Simulation summary

[GGA-PBEsol] S substituting for Cu at the coincidence interface of Al-terminated θ-CuAl2(001) with Ta-terminated WC-type TaN(0001), interfacial solute density of one atom per 1.08 nm², 3:15 surface cells in coincidence at 15°, TaN side strained by 0.1% and -3.7% (remark: not checked against measurements; an idealized interface, with no sites tried inside the TaN; the solute relaxes over 1 Å off that site): segregation energy from its most stable form, off the lattice sites beside an empty Cu site, in bulk CuAl2 (negative if bound) (most stable site) = -1.52 eV